Calculated properties

HSE06 hybrid DFT gives tetragonal MgGa6Al in P4/mmm (pressurized to 7.5 GPa) a calculated electronic band gap of 0.00 eV.
r2SCAN meta-GGA gives CsSrH3 in Pm-3m (+2% uniaxial strain along [001]) a volume of 23.3 Å³ per atom.